With r2SCAN+rVV10, we obtain for TaNi2 (110)/Ti (0001) an ideal work of separation (W_sep) of 4.70 J m-2, a d_min (film–substrate) of 2.37 angstrom and a contact potential difference Φ(TaNi2) − Φ(Ti) of 0.216 eV. Calculations on YScO3 (001)/MgAl2O4 (110) with r2SCAN+rVV10 yield an ideal work of separation (W_sep) of 2.63 J m-2, a d_min (film–substrate) of 1.77 angstrom and a potential step due to the interface dipole of -0.766 eV. Calculations on P6/mmm YSi2(10-10) on Pm-3m LiTl(110) with r2SCAN+rVV10 yield an ideal work of separation (W_sep) of 1.21 J m-2, a d_min (film–substrate) of 2.49 angstrom and a contact potential difference Φ(YSi2) − Φ(LiTl) of 0.990 eV. Calculations on Sb (0001) bonded to corundum-type Al2O3 (01−12) with r2SCAN+rVV10 (remark: this method failed a lab check: a work of adhesion's change between two substrates) yield a separation work of 0.430 J m-2, an effective work of adhesion min(W_sep, 2γ_metal) of 0.428 J m-2 and an equilibrium contact angle of 65.0 °. With r2SCAN+rVV10, we obtain for Cu2ZnSiTe4 (001)/Bi2OS2 (001) an ideal work of separation (W_sep) of 0.455 J m-2, a d_min (film–substrate) of 2.29 angstrom and a potential step due to the interface dipole of 0.499 eV. With r2SCAN+rVV10, we obtain for PrN (100)/orthorhombic BaTiO3 (100) an ideal work of separation (W_sep) of 1.45 J m-2, a d_min (film–substrate) of 1.87 angstrom and a potential step due to the interface dipole of -2.15 eV. With r2SCAN+rVV10, we obtain for NiAl (110) bonded to baddeleyite-type ZrO2 (001) (remark: this method failed a lab check: a work of adhesion's change between two substrates) a separation work of 1.26 J m-2, an effective work of adhesion min(W_sep, 2γ_metal) of 1.26 J m-2 and an equilibrium contact angle of 112 °. With r2SCAN+rVV10, we obtain for PtCoO2 (11-20)/MgSb2O6 (100) (remark: this method failed a lab check: work of separation) an ideal work of separation (W_sep) of 1.37 J m-2. With r2SCAN+rVV10, we obtain for HgIn (11-20)/Ti3InN (100) an ideal work of separation (W_sep) of 2.05 J m-2, a d_min (film–substrate) of 2.74 angstrom and a contact potential difference Φ(HgIn) − Φ(Ti3InN) of 0.390 eV. Calculations on La2Si2O7 (001)/CaCN2 (01-12) with r2SCAN+rVV10 yield an ideal work of separation (W_sep) of 0.767 J m-2, a d_min (film–substrate) of 2.26 angstrom and a potential step due to the interface dipole of 0.102 eV. Calculations on TiC (100)/Nb6C5 (11-1) with r2SCAN+rVV10 yield an ideal work of separation (W_sep) of 3.09 J m-2, a d_min (film–substrate) of 2.08 angstrom and a contact potential difference Φ(TiC) − Φ(Nb6C5) of 0.976 eV. With r2SCAN+rVV10, we obtain for F-43m TmNiSb(110) on Fm-3m Rb2O(100) an ideal work of separation (W_sep) of 0.452 J m-2, a d_min (film–substrate) of 3.48 angstrom and a potential step due to the interface dipole of 2.28 eV. Calculations on InGaP2 (112) [zincblende (110)]/CsCl (110), fit 2 with r2SCAN+rVV10 yield an ideal work of separation (W_sep) of 0.390 J m-2, a d_min (film–substrate) of 2.70 angstrom and a potential step due to the interface dipole of 2.23 eV. Calculations on Ag (111)/SiC (110) [F-43m] with r2SCAN+rVV10 (remark: this method failed a lab check: work of separation) yield an ideal work of separation (W_sep) of 1.86 J m-2. With r2SCAN+rVV10, we obtain for LaRu2 (111)/TiSb2 (112) an ideal work of separation (W_sep) of 2.90 J m-2, a d_min (film–substrate) of 2.34 angstrom and a contact potential difference Φ(LaRu2) − Φ(TiSb2) of -1.84 eV. With r2SCAN+rVV10, we obtain for NbIr (110)/BaZrO3 (110) (remark: this method failed a lab check: work of separation) an ideal work of separation (W_sep) of 1.95 J m-2.